Simulation summary

gaseous SiH2(CF3), name: dihydrido(trifluoromethyl)silicon / ωB97M-V//ωB97X-D3(BJ) (remark: not checked against measurements) / ionisation energy (vertical): 9.37 eV / IE_ad (rearranged cation structure): 6.59 eV / electron affinity (vertical): 1.63 eV / anion vertical detachment energy: 2.87 eV
gas-phase DEA reaction CH2ClI + e⁻ → CH2I⁻ + Cl / B2GP-PLYP-D3(BJ)//ωB97X-D3(BJ) (remark: not checked against measurements) / thermochemical threshold E_th(0 K): 2.26 eV
isolated Sn⁰–I⁰ atom pair, lowest-energy state found, classical scattering from the repulsive branch, as a function of c.m. collision energy / scalar-relativistic r2SCAN (remark: not checked against measurements) / transport cross section at 100 eV: 5.82 Å² / transport cross section at 300 eV: 3.73 Å² / transport cross section at 1000 eV: 2.12 Å² / transport cross section at 3000 eV: 1.13 Å²
CsCl-type TlLa (Pm-3m), geometry optimized at the r²SCAN level / HSE06 hybrid DFT / ρλ at constant λ: 26.6 ×10⁻¹⁶ Ω m²
Si2N2O (Cmc21), vacancy of N, charge -1, atom: Si with 1 O at 1.65 Å, 2 N at 1.75 to 1.81 Å and 1 Si at 2.46 Å, 1.8 Å from the defect / r2SCAN meta-GGA (remark: the vacancy's electrons may be shared out unevenly) / ground-state Bader charge of Si: 1.90 e / Si Bader charge variation ΔQ with respect to the perfect lattice: -1.23 e
the aqueous cleavage of the Si-O bond of Si(NH2)(OH)2-OSiH3 (a cluster model of silicon oxynitride) by water, 3 further explicit waters, in pure water, associative path / DLPNO-CCSD(T)/CBS//B3LYP-D4 plus ωB97M-V/SMD solvation (remark: this method missed its lab check; the change with temperature is unreliable; probably overstates the barrier, as another protonated group would leave first) / log10 of the Eyring rate constant per bond (s⁻¹) in pure water at 80 °C: 1.4 / log10 of the Eyring rate constant per bond (s⁻¹) in pure water at 160 °C: 1.9
periodic bulk crystal of LaF3 (P-3c1), etch reaction LaF3(s) + 2 NMe3(g) → LaF3(NMe3)2(g) / rev-vdW-DF2//r2SCAN+rVV10 (remark: only r2SCAN+rVV10 has a lab check's verdict) / overall reaction energy, normalized per atom removed: 2.01 eV
[In(C2H6O2)(H2O)5]3+ (solvent: water), octahedral, singlet, ligand bound by 1 alcohol OH, protonated at alcohol O and coordinated alcohol O; ligand, in any protonation state: ethylene glycol / B3LYP-D4/C-PCM with no outer waters / maximum harmonic vibrational wavenumber: 3788 cm-1
BHBr(a) → BBr(a) + H(a) on the W(110) facet / optB88-vdW//rev-vdW-DF2 (remark: the same calculation in rev-vdW-DF2 missed its lab check) / activation energy (E_a) relative to the adsorbed reactant state: 0.31 eV
reaction Ti(CH3)Cp2* → Ti(CH3)(Cp)* + (Cp)* on Al-terminated Al3Ti(110) / optB88-vdW//rev-vdW-DF2 (remark: this method puts whole depositions too far uphill) / reaction energy at infinite separation of the adsorbed species: -0.05 eV
the fcc Rh(111) / about 10 Å of melt-quenched Ta3SiN2 / fcc Rh(111) junction, mean of 3 small samples, listed from the bottom up, close-packed rows parallel, the two leads aligned / r2SCAN meta-GGA (remark: this method missed its lab check; a learned potential made the glass) / rigid W_sep at the weakest rigid cut: 3.58 J/m^2
rs-MgO (16-f.u. supercell, 1 Mg replaced with Be), strained (001) film, lattice-matched in plane to VN, space group No. 8, Cm / HSE06 on r2SCAN+rVV10 geometries (remark: not checked against measurements) / calculated band-gap energy: 6.8 eV